Calculated properties

r2SCAN on r2SCAN+rVV10 geometries gives a free-standing (001) film of 6 cation layers cut from polar orthorhombic (Pca21) HfO2 (polar axis c, 1×2 cell, with 2 × (OH⁻ added on the positive face and H⁺ added on the negative face), doped with 1 Al for Hf and 1 interstitial H per 52 Å² cell, dopants in the outermost cation layer at the polarization's negative face) (remark: the same calculation in r2SCAN+rVV10 missed its lab check) a segregation energy from the film's middle (negative if favorable) of -1.566 eV per Al.